Calculated properties

At the r2SCAN+rVV10 level, Sb6 cluster on Al(111) (lowest-energy 3D or upright configuration) shows a r_min(Sb-Sb) within the cluster of 2.84 Å, a shortest bond length to surface Al of 2.72 Å, a Σm_Hirshfeld over the cluster atoms (spin only) of 0.0 μ_B and an adhesion energy of the cluster to the support, without cluster relaxation energy (positive = attractive) of 9.17 eV.

At the r2SCAN+rVV10 level, a 5-atom antimony cluster supported on monolayer HfS2 in the 1T phase (most stable flat-lying geometry) shows a r_min(Sb-Sb) within the cluster of 2.68 Å, a shortest bond length to surface S of 3.31 Å, a net Bader charge of the cluster of 0.25 e, a Σm_Hirshfeld over the cluster atoms (spin only) of 0.8 μ_B and an adhesion energy of the cluster to the support, without cluster relaxation energy (positive = attractive) of 0.84 eV.

According to r2SCAN+rVV10, Sb3 cluster on Pt(111) (lowest-energy 3D or upright configuration) (remark: the program warned about an electronic state) has a r_min(Sb-Sb) within the cluster of 2.77 Å, a shortest bond length to surface Pt of 2.57 Å, a net Bader charge of the cluster of 1.21 e, a Σm_Hirshfeld over the cluster atoms (spin only) of 0.0 μ_B and an adhesion energy of the cluster to the support, without cluster relaxation energy (positive = attractive) of 7.04 eV.